DFT results

Formula & Symmetry & System & Method & Remark & Result \\
\hline
Ga$_2$B$_5$P$_6$Sb & R3m & neutral antisite Ga on the B sublattice (site 1 of 5), 42-atom supercell, referenced to the pure elements & hybrid DFT (HSE06) & doubtful: it includes the strain energy of another functional's geometry & formation energy -0.34 eV \\
Mg$_{14}$AgIn & P4/mmm & neutral Mg vacancy (site 5 of 5), 32-atom supercell, referenced to the pure elements & r2SCAN+SOC & doubtful: it includes the strain energy of another functional's geometry & formation energy 0.86 eV \\
Hf$_4$C$_3$Sb & P6$_3$/mmc & P dopant on a C site (site 1 of 2), 1 out of 18 & DFT (r2SCAN) & doubtful & density of electronic states g(E) within roughly 0.4 eV on either side of the Fermi level 0.348 states/eV per atom \\
K2NaInP2 & C2/c & C substituting for P, 1 in 8 & DFT (r2SCAN) & doubtful: it includes the strain energy of another functional's geometry & energy of substitution 4.48 eV \\
MgZrPdZn & F-43m & (110) surface plane, film thickness 18.3 Å & hybrid DFT (HSE06) & - & density of electronic states g(E) within roughly 0.2 eV on either side of the Fermi level 0.395 states/eV per atom \\
HfZr$_2$TiS$_8$ & C222 & - & hybrid DFT (HSE06) & - & formation energy -1.51 eV per atom \\
wurtzite InAs & - & Ta dopant on an In site, 12.5% Ta substitution & DFT (r2SCAN) & - & a-axis lattice constant 4.301 Å; c 7.061 Å; ⟨d$_{NN}$⟩ (dopant site, 4-fold coordination) 2.552 Å; per-atom volume change ΔV/V$_0$ -0.758 % \\
Nb$_4$GaC$_2$ & R-3m & neutral Nb vacancy (site 2 of 2), 28 atoms per supercell & TM & - & density of electronic states g(E) within roughly 0.4 eV on either side of the Fermi level 0.452 states/eV per atom \\
CuAgZnSiS2Te2 & C2 & - & optB88-vdW & doubtful: it includes the strain energy of another functional's geometry & mixing energy relative to Cu$_2$ZnSiS$_2$Te$_2$ and Ag$_2$ZnSiS$_2$Te$_2$ in the Fmm2 structure 3.703 meV/atom \\
YScIr & P-62m & (10-10) surface, 12.2 Å film & DFT (PBEsol) & - & specific surface energy 1.24 J m⁻² \\
CsHgFCl$_2$ & P2$_1$/m & S dopant on a F site, 1 out of 6 & DFT (r2SCAN) & - & a-axis lattice constant 7.644 Å; unit cell dimension b 4.621 Å; c 8.842 Å; ⟨d$_{NN}$⟩ at the dopant site 2.295 Å; per-atom volume change ΔV/V$_0$ 5.527 % \\
ScRuNiSi$_2$ & I-4m2 & (100) surface plane, film thickness 9.6 Å & hybrid DFT (HSE06) & doubtful: it includes the strain energy of another functional's geometry & specific surface energy 2.27 J m⁻² \\
Hf$_3$ZrP$_4$ & P3m1 & neutral antisite Hf on the Zr sublattice, 32 atoms per supercell & DFT (PBEsol) & - & density of electronic states g(E) within roughly 0.4 eV on either side of the Fermi level 0.263 states/eV per atom \\
Rh$_3$Ni$_2$CuAl$_6$ & C2/m & (001) surface plane, film thickness 12.4 Å & r2SCAN+rVV10 & - & work function φ 4.90 eV \\
Mg$_3$CdSn$_2$O$_8$ & C2/m & neutral Mg vacancy (4-fold site), 28 atoms per supercell & DFT (r2SCAN) & - & calculated gap between the highest occupied and lowest unoccupied levels 0.000 eV \\
Hf$_3$VC$_4$ & Pm-3m & neutral C vacancy (next to 6 Hf), 32-atom supercell, referenced to the pure elements & r2SCAN+SOC & doubtful: it includes the strain energy of another functional's geometry & formation energy 2.10 eV \\
BaCrS2 & P4/nmm & (100) surface, 6.8 Å film & DFT (r2SCAN) & - & work function φ 3.31 eV \\
YbBr$_2$ & Pnnm & (010) surface plane, film thickness 10.2 Å & hybrid DFT (HSE06) & - & nearest-neighbor distance averaged over all atoms 2.830 Å; z$_{max}$ − z$_{min}$ of the slab's atomic positions 9.506 Å; shortest nearest-neighbor distance 2.791 Å \\
Cu3PtZn & C2/c & - & hybrid DFT (HSE06) & - & formation energy -0.24 eV per atom \\
LaAuCuGa$_2$ & Cmme & Zn dopant on an Au site, 1 out of 6 & AM05 & - & density of electronic states g(E) within roughly 0.4 eV on either side of the Fermi level 0.533 states/eV per atom \\
Rb$_2$NiBr$_5$ & I4mm & - & r2SCAN+rVV10 & - & orientationally averaged effective hole mass (harmonic average) 1.631 m_0; largest single-site spin moment (m$_{max}$) 0.916 Bohr magnetons \\
PtAu & P4/nmm & (101) surface plane, film thickness 10.6 Å & HSE12s & - & density of electronic states g(E) within roughly 0.2 eV on either side of the Fermi level 0.400 states/eV per atom \\
HfZrTi$_2$Si$_8$ & Pm & neutral Si vacancy (site 8 of 8), 24 atoms per supercell & DFT (PBEsol) & - & density of electronic states g(E) within roughly 0.4 eV on either side of the Fermi level 0.318 states/eV per atom \\
CoGa$_2$ & Fddd & (010) surface plane, film thickness 8.7 Å & DFT (r2SCAN) & - & nearest-neighbor distance averaged over all atoms 2.376 Å; z$_{max}$ − z$_{min}$ of the slab's atomic positions 8.052 Å; shortest nearest-neighbor distance 2.301 Å \\
Ni$_3$AgSn$_3$ & Cm & (010) surface plane, film thickness 8.2 Å & hybrid DFT (HSE06) & - & work function φ 4.41 eV \\
TaW$_6$ & I4/mmm & (101) surface plane, film thickness 9.4 Å & hybrid DFT (HSE06) & - & density of electronic states g(E) within roughly 0.2 eV on either side of the Fermi level 0.613 states/eV per atom \\
CaO$_2$ & Pna2$_1$ & (100) surface plane, film thickness 14.0 Å & DFT (r2SCAN) & - & conduction band minimum below the vacuum level 1.19 eV \\
NaHS & R3m & - & PET-MAD-S 1.6 (machine-learned potential) & - & volume 16.9 Å^3/atom \\
chalcopyrite AgGaTe$_2$ & - & Ge dopant on a Ga site, 1 out of 8 & hybrid DFT (HSE06) & - & energy of substitution 1.69 eV \\
YRhPtSi$_2$ & I-4m2 & - & DFT (r2SCAN) & - & density of electronic states g(E) within roughly 0.4 eV on either side of the Fermi level 0.493 states/eV per atom \\
CdI$_2$ & P-3m1 & nanosheet, 1 ML & TASK & - & IP 6.81 eV \\
PtS & P4$_2$/m & W dopant on a Pt site (site 3 of 3), 1 out of 16 & DFT (r2SCAN) & - & energy of substitution 2.35 eV \\